r²SCAN+D3(BJ)-ATM predicts that Rb2OsF6 in Fm-3m has a largest on-site spin moment of 1.181 Bohr magnetons.